Simulation summary

With PBEsol, we obtain for polar orthorhombic (Pca21) ZrO2 with uncompensated vacancies on 3.12% of the O sites (clamped to the polar phase's (001) plane at +2% biaxial strain, in its own lowest orientation, Zr32O62 cell) (remark: not checked against measurements) an energy difference from the polar Pca2_1 film, E − E_film(Pca2_1) of -4.8 meV per formula unit.

With HSE06 on r2SCAN+rVV10 geometries, we obtain for Pca2₁ HfO2 with 12.5% Al on cation sites, compensated by vacancies on 3.12% of O sites (in-plane lattice fixed to the polar phase's (001) plane at 0% biaxial strain, most stable orientation of this phase, one Hf28Al4O62 special quasirandom structure) (remark: not checked against measurements; a more distorted form of the stress-free polar phase is lower) an energy difference from the polar Pca2_1 film, E − E_film(Pca2_1) of 0.0 meV per formula unit.

Calculations on vacancy-compensated Sr-doped Hf0.5Zr0.5O2 (monoclinic, P21/c) with 6.25% Sr on cation sites and 3.12% vacancies on O sites (in-plane lattice fixed to the polar phase's (111) plane at 0% biaxial strain, most stable orientation of this phase, one Hf15Zr15Sr2O62 special quasirandom structure) with r2SCAN+rVV10 (remark: not checked against measurements; the monoclinic phase is strongly distorted) yield an energy difference from the polar Pca2_1 film, E − E_film(Pca2_1) of 62.9 meV per formula unit.

Calculations on antipolar orthorhombic Pbca HfO2 with a scandium cation fraction of 12.5% and a compensating oxygen-vacancy concentration of 3.12% of O sites (in-plane lattice fixed to the polar phase's (111) plane at +2% biaxial strain, most stable orientation of this phase, one Hf28Sc4O62 special quasirandom structure) with r2SCAN (remark: not checked against measurements) yield an energy difference from the polar Pca2_1 film, E − E_film(Pca2_1) of -3.6 meV per formula unit.

With LDA, we obtain for tetragonal (P42/nmc) Hf0.5Zr0.5O2 with Be on 3.12% of the cation sites and compensating vacancies on 1.56% of the O sites (clamped to the polar phase's (111) plane at 0% biaxial strain, in its own lowest orientation, one quasi-random Zr16Hf15BeO63 cell) (remark: the same calculation in r2SCAN+rVV10 missed its lab check) an energy difference from the polar Pca2_1 film, E − E_film(Pca2_1) of 6.8 meV per formula unit.

Calculations on monoclinic HfO2, space group P21/c, with Y on 6.25% and Ta on 6.25% of cation sites (in-plane lattice fixed to the polar phase's (001) plane at -2% biaxial strain, most stable orientation of this phase, one Hf28Y2Ta2O64 special quasirandom structure) with r2SCAN (remark: not checked against measurements) yield an energy difference from the polar Pca2_1 film, E − E_film(Pca2_1) of -44.3 meV per formula unit.

Calculations on monoclinic (P21/c) ZrO2 with Sn on 6.25% of the cation sites (clamped to the polar phase's (001) plane at +2% biaxial strain, in its own lowest orientation, one quasi-random Zr30Sn2O64 cell) with r2SCAN+rVV10 (remark: not checked against measurements) yield an energy difference from the polar Pca2_1 film, E − E_film(Pca2_1) of -58.0 meV per formula unit.

With r2SCAN+rVV10, we obtain for vacancy-compensated Y-doped HfO2 (monoclinic, P21/c) with 6.25% Y on cation sites and 1.56% vacancies on O sites (in-plane lattice fixed to the polar phase's (111) plane at +1% biaxial strain, most stable orientation of this phase, one Hf30Y2O63 special quasirandom structure) (remark: not checked against measurements) an energy difference from the polar Pca2_1 film, E − E_film(Pca2_1) of 31.2 meV per formula unit.

With r2SCAN+rVV10, we obtain for ZrO2 (Pca2₁) (in-plane lattice fixed to the polar phase's (011) plane at +3% biaxial strain, most stable orientation of this phase) (remark: not checked against measurements) an energy difference from the polar Pca2_1 film, E − E_film(Pca2_1) of 0.0 meV per formula unit.

Calculations on vacancy-compensated Ba-doped Hf0.5Zr0.5O2 (monoclinic, P21/c) with 3.12% Ba on cation sites and 1.56% vacancies on O sites (in-plane lattice fixed to the polar phase's (001) plane at +2% biaxial strain, most stable orientation of this phase, one Zr16Hf15BaO63 special quasirandom structure) with PBEsol (remark: not checked against measurements) yield an energy difference from the polar Pca2_1 film, E − E_film(Pca2_1) of -64.2 meV per formula unit.

Calculations on polar orthorhombic ZrO2 (No. 29) with 3.12% of the anions replaced by N and 1.56% of the O sites vacant to balance charge (constrained to polar-phase (001) (ε_biaxial = 0%), own most stable orientation, Zr32O61N2 per cell) with r2SCAN (remark: not checked against measurements) yield an energy difference from the polar Pca2_1 film, E − E_film(Pca2_1) of 0.0 meV per formula unit.

With r2SCAN+rVV10, we obtain for vacancy-compensated Gd-doped ZrO2 (monoclinic, P21/c) with 12.5% Gd on cation sites and 3.12% vacancies on O sites (in-plane lattice fixed to the polar phase's (111) plane at +2% biaxial strain, most stable orientation of this phase, one Zr28Gd4O62 special quasirandom structure) (remark: not checked against measurements; the polar phase is strongly distorted; a more distorted form of the stress-free polar phase is lower) an energy difference from the polar Pca2_1 film, E − E_film(Pca2_1) of -7.7 meV per formula unit.

Calculations on vacancy-compensated Gd-doped Hf0.5Zr0.5O2 (monoclinic, P21/c) with 12.5% Gd on cation sites and 3.12% vacancies on O sites (in-plane lattice fixed to the polar phase's (001) plane at 0% biaxial strain, most stable orientation of this phase, one Hf14Zr14Gd4O62 special quasirandom structure) with PBEsol (remark: not checked against measurements) yield an energy difference from the polar Pca2_1 film, E − E_film(Pca2_1) of -19.6 meV per formula unit.

With r2SCAN, we obtain for vacancy-compensated Sc-doped Hf0.5Zr0.5O2 (monoclinic, P21/c) with 12.5% Sc on cation sites and 3.12% vacancies on O sites (in-plane lattice fixed to the polar phase's (001) plane at +2% biaxial strain, most stable orientation of this phase, one Hf14Zr14Sc4O62 special quasirandom structure) (remark: not checked against measurements) an energy difference from the polar Pca2_1 film, E − E_film(Pca2_1) of -81.1 meV per formula unit.

With LDA, we obtain for monoclinic HfO2, space group P21/c, with Sn substituted on 6.25% of the cation sublattice (in-plane lattice fixed to the polar phase's (001) plane at +2% biaxial strain, most stable orientation of this phase, one Hf30Sn2O64 special quasirandom structure) (remark: not checked against measurements) an energy difference from the polar Pca2_1 film, E − E_film(Pca2_1) of -76.6 meV per formula unit.

Calculations on Gd-doped, O-deficient tetragonal HfO2 (P42/nmc) with Gd on 6.25% of cation sites and compensating vacancies on 1.56% of O sites (in-plane lattice fixed to the polar phase's (001) plane at -1% biaxial strain, most stable orientation of this phase, one Hf30Gd2O63 special quasirandom structure) with r2SCAN+rVV10 (remark: this method missed its lab check; the tetragonal cell is distorted, and is tetragonal only on average) yield an energy difference from the polar Pca2_1 film, E − E_film(Pca2_1) of 42.1 meV per formula unit.

With r2SCAN+rVV10, we obtain for monoclinic (P21/c) ZrO2 with La on 6.25% of the cation sites and compensating vacancies on 1.56% of the O sites (clamped to the polar phase's (111) plane at +1% biaxial strain, in its own lowest orientation, one quasi-random Zr30La2O63 cell) (remark: not checked against measurements) an energy difference from the polar Pca2_1 film, E − E_film(Pca2_1) of 28.7 meV per formula unit.

Calculations on antipolar orthorhombic (Pbca) Hf0.5Zr0.5O2 (clamped to the polar phase's (101) plane at +3% biaxial strain, in its own lowest orientation, one quasi-random Hf16Zr16O64 cell) with HSE06 on r2SCAN+rVV10 geometries (remark: not checked against measurements) yield an energy difference from the polar Pca2_1 film, E − E_film(Pca2_1) of 4.4 meV per formula unit.

Calculations on vacancy-compensated Sr-doped ZrO2 (monoclinic, P21/c) with 6.25% Sr on cation sites and 3.12% vacancies on O sites (in-plane lattice fixed to the polar phase's (001) plane at 0% biaxial strain, most stable orientation of this phase, one Zr30Sr2O62 special quasirandom structure) with HSE06 on r2SCAN+rVV10 geometries (remark: not checked against measurements) yield an energy difference from the polar Pca2_1 film, E − E_film(Pca2_1) of -14.3 meV per formula unit.

Calculations on cerium-doped o-HfO2 (Pbcn), dopant content 6.25% of cation sites (in-plane lattice fixed to the polar phase's (001) plane at +1% biaxial strain, most stable orientation of this phase, one Hf30Ce2O64 special quasirandom structure) with r2SCAN (remark: not checked against measurements) yield an energy difference from the polar Pca2_1 film, E − E_film(Pca2_1) of 60.7 meV per formula unit.

Calculations on tetragonal (P42/nmc) ZrO2 with Al on 6.25% of the cation sites and Ta on 6.25% of the cation sites (clamped to the polar phase's (001) plane at -2% biaxial strain, in its own lowest orientation, one quasi-random Zr28Al2Ta2O64 cell) with PBEsol (remark: the same calculation in r2SCAN+rVV10 missed its lab check) yield an energy difference from the polar Pca2_1 film, E − E_film(Pca2_1) of 6.7 meV per formula unit.

With LDA, we obtain for monoclinic (P21/c) ZrO2 with La on 6.25% of the cation sites and Ta on 6.25% of the cation sites (clamped to the polar phase's (001) plane at -2% biaxial strain, in its own lowest orientation, one quasi-random Zr28La2Ta2O64 cell) (remark: not checked against measurements) an energy difference from the polar Pca2_1 film, E − E_film(Pca2_1) of -6.4 meV per formula unit.

Calculations on monoclinic Hf0.5Zr0.5O2, space group P21/c, with Sn substituted on 6.25% of the cation sublattice (in-plane lattice fixed to the polar phase's (001) plane at 0% biaxial strain, most stable orientation of this phase, one Hf15Zr15Sn2O64 special quasirandom structure) with LDA (remark: not checked against measurements) yield an energy difference from the polar Pca2_1 film, E − E_film(Pca2_1) of -34.0 meV per formula unit.

Calculations on monoclinic (P21/c) Hf0.5Zr0.5O2 with Sr on 3.12% of the cation sites and compensating vacancies on 1.56% of the O sites (clamped to the polar phase's (001) plane at +2% biaxial strain, in its own lowest orientation, one quasi-random Zr16Hf15SrO63 cell) with r2SCAN (remark: not checked against measurements) yield an energy difference from the polar Pca2_1 film, E − E_film(Pca2_1) of -71.2 meV per formula unit.